the orthorhombic PdF₄(110)/monoclinic V₂O₅(001) interface was studied in r2SCAN+rVV10 with HSE06 band edges, where its hole barrier from PdF₄ into V₂O₅ equals -1.05 eV and its electron barrier from V₂O₅ into PdF₄ equals -0.93 eV. Within r2SCAN+rVV10 with HSE06 band edges, the monoclinic Lu₂WO₆(100)/cubic FeS₂(100) interface is found to have a hole barrier from Lu₂WO₆ into FeS₂ of -1.65 eV and an electron barrier from FeS₂ into Lu₂WO₆ of 0.85 eV. Pnnm OsP2(001) on I41/amd TiO2(101) was studied in r2SCAN+rVV10 with HSE06 band edges, where its hole barrier from OsP₂ into TiO₂ equals 2.95 eV and its electron barrier from TiO₂ into OsP₂ equals 0.73 eV. the palmierite-type Ba₃V₂O₈(0001)/hexagonal MoS₂(0001) interface was studied in r2SCAN+rVV10 with HSE06 band edges, where its hole barrier from Ba₃V₂O₈ into MoS₂ equals 0.11 eV and its electron barrier from MoS₂ into Ba₃V₂O₈ equals 4.00 eV.